Crystal, Case, Method, Remark, Quadrupole coupling C_Q of ¹⁷O [MHz], Field-gradient asymmetry η
amorphous InGaZnO4, "O atom (bonded to 4 Zn; 3.42 Å from the defect) at an O vacancy (charge +2; the missing O was bonded to 2 Ga and 1 Zn; nearest metals Ga at 2.1 Å, Zn at 2.2 Å, Ga at 2.6 Å, Zn at 3.0 Å and In at 3.2 Å)", r2SCAN meta-GGA, such values missed their lab check; a learned potential made the glass, 2.33, 0.08